We ran r2SCAN on CaCuZnMnSe₄ (space group P3m1) and found that its ΔEf is -1.05 eV atom⁻¹.
When MgMo₂O₄ (space group I4̄m2) is calculated with r2SCAN, the ΔEf is -2.10 eV atom⁻¹.
When Cr₃Ru₂Al₈ (space group I4̄3m) is calculated with r2SCAN, the ΔEf is -0.36 eV atom⁻¹.
When Ca₂Fe₆O₁₁ (space group R3̄m) is calculated with HSE06, the ΔEf is -1.97 eV atom⁻¹.